formula & space group & case & theory & remark & result \\
\hline
amorphous InGaZnO4 & - & Zn atom (bonded to 4 O; to 5 O without the defect; 2.30 Å from the defect) at an O vacancy holding one H (charge -1; as H on metal; the missing O was bonded to 1 In, 1 Ga and 2 Zn; nearest metals Ga at 2.0 Å, In at 2.1 Å, Zn at 2.3 Å, Zn at 2.4 Å and In at 3.6 Å) & r2SCAN meta-GGA & not checked against measurements; a learned potential made the glass; it may ionize in a larger cell; metals trap two of the electrons, and in HSE06 such forms are almost never as stable as charge +1; without the cell's charged background, about 0.2 eV higher per unit of positive charge; with the core hole its sign may differ & initial-state Zn 1s binding-energy shift (relative to its element's mean in the defect-free film) 0.52 eV; initial-state Zn 1s binding-energy shift (relative to the same atom without the defect) 0.48 eV \\
Pd adatom on a freestanding 2H-MoSe2 monolayer & - & - & HSE06 hybrid DFT & such sites, shapes and spins missed their lab check & height of the Pd atom above the sheet's outer atomic plane (charge 0) 1.38 Å; Bader charge of the Pd atom (charge 0) 0.01 e; net spin moment (charge -1) 1 μB; distance from the Pd atom to its nearest neighbour, Se (charge -1) 2.44 Å; height of the Pd atom above the sheet's outer atomic plane (charge -1) 1.34 Å; Bader charge of the Pd atom (charge -1) -0.02 e \\
CuAl2 (310) surface & No. 140 & outer planes as cut: Al/Al/Cu2/Al at depths of 0.0/0.1/0.4/0.6 Å, axes: 6.0 × 6.0 × 4.9 Å & optB88-vdW//rev-vdW-DF2 & not checked against measurements & surface energy 1.3 J/m2 \\
gas-phase ion-pair formation e⁻ + B(OMe)3 → B(OMe)2⁺ + OCH3⁻ + e⁻ & - & - & r2SCAN-D4//ωB97X-D3(BJ) & not checked against measurements & thermochemical threshold energy at 0 K 10.20 eV \\
NO3⁻ binding to [Ir(H2O)6]³⁺ in water (giving [Ir(NO3)(H2O)5]²⁺ + H2O) & - & ligand, in any protonation state: nitrate & PBE0-D3(BJ)/SMD//B3LYP-D4 with no outer waters & the same calculation in ωB97M-V/SMD missed its lab check; the method's mean absolute error on like measurements is 8.8 log units & log10 of the binding constant at 25 °C 5.7 \\
gas-phase dissociation butyrolactone⁺ → C4H5O2⁺ (SMILES O=C1[CH]CCO1) (rearranged) + H & - & parent molecule: γ-butyrolactone & ωB97M-V//ωB97X-D3(BJ) & not checked against measurements & dissociation energy at 0 K 2.48 eV \\
α-quartz SiO2 & - & silicon-site osmium (OsSi), charge +1, spin 1/2, about C2 symmetry, nucleus: Si with 4 O at 1.60 to 1.62 Å, 5.56 Å from the atom with the most spin, mean of 2 alike & PBEsol on HSE06 geometries & - & net spin on the atom (in its Voronoi cell) 0.000 electrons \\
NbSi2 & No. 180 & silicon-site boron (BSi) & RPBE + defect scattering theory & not checked against measurements & residual resistivity in the dilute limit (averaged over directions) 4.94 μΩ cm per at.% \\